Calculated properties

clean InN(0001)-(2×2) with In adatoms, reaction SiH2Cl2(g) → SiH2Cl* + Cl* (dissociative adsorption; SiH2Cl goes to the In adatom and Cl to the In rest atom) at an adatom and the nearest rest atom (bare In and bare In), lateral cell area of 1.30 nm² by r2SCAN+rVV10 (remark: not checked against measurements) => adsorption energy before reaction (negative if bound) -0.59 eV
(101) face of low cristobalite (SiO2) bearing 4.9 Cl atoms per nm², etch step (*O)SiCl3 + HF(g) → *OH + SiCl3F(g) (HF breaking the last Si-O back bond; once the site has reacted with 2 HCl), 1.63 nm² slab model by HSE06-D3(BJ)//r2SCAN+rVV10 (remark: not checked against measurements) => adsorption energy before reaction (negative if bound) -0.23 eV, reaction energy (from the separated reactants to the separated products) 0.11 eV, reaction energy (from the separated reactants to the separated products, at the best site found) 0.01 eV, reaction energy (from the separated reactants to the adsorbed products, before desorption) -0.34 eV, desorption energy of the gaseous product 0.45 eV
Cl/NH-terminated β-Si3N4(0001) (6.0 Cl/nm², 6.0 NH/nm²), etch step (*N)2SiCl2 + HCl(g) → (*N)SiCl3 + *NH (HCl breaking the Si-N back bond; once the site has reacted with 1 HCl; the site also has a dative bond to *NH2), 1.50 nm² slab model by RPBE//r2SCAN+rVV10 (remark: not checked against measurements) => adsorption energy before reaction (negative if bound) 0.04 eV
Ge(111) with a monolayer of H (one on each outermost Ge atom), etch step (*Ge)GeBr3 + HCl(g) → *GeH + GeBr3Cl(g) (HCl breaking the last Ge-Ge back bond), 1.25 nm² slab model by HSE06-D3(BJ)//r2SCAN+rVV10 with a ωB97M-V cluster correction (remark: not checked against measurements) => adsorption energy before reaction (negative if bound) -0.25 eV, reaction energy (from the separated reactants to the separated products) 0.61 eV, reaction energy (from the separated reactants to the adsorbed products, before desorption) 0.13 eV, desorption energy of the gaseous product 0.47 eV
Si(100)-2×1 fully terminated by H–Si–Si–H dimers, reaction Si-H* + Ti(OMe)4 → Si-Ti(OMe)3* + MeOH (ligand exchange on a hydrogen-ended surface), lateral cell size 1.18 nm² by HSE06-D3(BJ)//r2SCAN+rVV10 (remark: not checked against measurements) => adsorption energy before reaction (negative if bound) -0.63 eV, reaction energy (from the separated reactants to the separated products) 0.33 eV, reaction energy (from the separated reactants to the adsorbed products, before desorption) -0.22 eV, desorption energy of the gaseous product 0.54 eV
bare zinc-blende ZnS(110), etch step *ZnCl + HCl(g) → *ZnCl-Cl + H (on 1 S) (HCl splitting its H-Cl bond; once the site has reacted with 1 HCl), 1.22 nm² cell by rev-vdW-DF2//r2SCAN+rVV10 (remark: not checked against measurements) => adsorption energy before reaction (negative if bound) -0.59 eV, reaction energy (from the separated reactants to the product) -0.27 eV
Si0.5Ge0.5(100)-(2×1), with one Cl on each dimer atom, etch step (*Ge)GeCl3 + H(g) → *Ge• + GeHCl3(g) (H• breaking the last Ge-Ge back bond; once the site has reacted with 2 Cl2), at a site with one Ge that starts bonded to Cl at 2.17, Cl at 2.17, Cl at 2.19 and Ge at 2.57 Å, whose 2.57 Å bond breaks, 1.22 nm² cell by r2SCAN+rVV10 (remark: not checked against measurements; includes the strain of a crowded layer; one random arrangement of the alloy) => adsorption energy before reaction (negative if bound) -0.06 eV
H/GaN(0001), reaction B(C2H5)3(g) + H* → B(C2H5)2* + C2H6(g) (exchange with a surface group; the molecule's C atom bonds to the surface group's H atom, and the rest of the molecule stays on the surface) at a surface Ga atom, 3/4 ML H, 1.05 nm² supercell by HSE06-D3(BJ)//r2SCAN+rVV10 (remark: not checked against measurements) => adsorption energy before reaction (negative if bound) -0.80 eV, reaction energy (from the separated reactants to the separated products) 0.16 eV, reaction energy (from the separated reactants to the adsorbed products, before desorption) -0.39 eV, desorption energy of the gaseous product 0.55 eV
a-InGaZnO4 slab with a surface OH concentration of 6.9 per nm², reaction O-H* + GaMe3 → O-GaMe2* + CH4 (first ligand exchange), lateral cell size 1.16 nm² by r2SCAN+rVV10 (remark: not checked against measurements; one patch of a glass that a learned potential made) => adsorption energy before reaction (negative if bound) -1.33 eV, reaction energy (from the separated reactants to the separated products) -2.08 eV, reaction energy (from the separated reactants to the adsorbed products, before desorption) -2.36 eV, desorption energy of the gaseous product 0.29 eV
hydroxylated (010) surface of β-Ga2O3 with terminal and bridging OH densities of 5.8 and 5.8 nm⁻², respectively, reaction O-SnMe(NMe2)2* + H2O → O-SnMe(NMe2)(OH)* + HNMe2 (co-reactant's ligand exchange; following O-H* + SnMe(NMe2)3 → O-SnMe(NMe2)2* + HNMe2; the grafted Sn is bonded to one O and one OH of the surface), lateral cell area of 1.37 nm² by HSE06-D3(BJ)//r2SCAN+rVV10 (remark: not checked against measurements) => adsorption energy before reaction (negative if bound) -0.73 eV, reaction energy (from the separated reactants to the separated products) -0.78 eV, reaction energy (from the separated reactants to the separated products, at the best site found) -0.91 eV, reaction energy (from the separated reactants to the adsorbed products, before desorption) -0.52 eV
hydroxylated wurtzite ZnO(0001), with 5.6 bridging OH per nm², reaction OH* + tBuOH → OtBu* + H2O (surface group's replacement), 1.08 nm² cell by HSE06-D3(BJ)//r2SCAN+rVV10 (remark: not checked against measurements; the polar slab has an unscreened field) => adsorption energy before reaction (negative if bound) -1.31 eV, reaction energy (from the separated reactants to the separated products, at the best site found) -0.23 eV
hydroxylated rutile SnO2(110) at terminal and bridging OH coverages of 4.7 and 4.7 per nm², reaction O-SnCl3* + H2O → O-SnCl2(OH)* + HCl (co-reactant's ligand exchange; following O-H* + SnCl4 → O-SnCl3* + HCl; the grafted Sn is bonded to one O and one OH of the surface), lateral cell area of 1.29 nm² by RPBE//r2SCAN+rVV10 (remark: not checked against measurements; sensitive to the slab's thickness) => adsorption energy before reaction (negative if bound) -0.05 eV, reaction energy (from the separated reactants to the separated products) 0.46 eV, reaction energy (from the separated reactants to the separated products, at the best site found) 0.34 eV, reaction energy (from the separated reactants to the adsorbed products, before desorption) 0.49 eV, desorption energy of the gaseous product -0.03 eV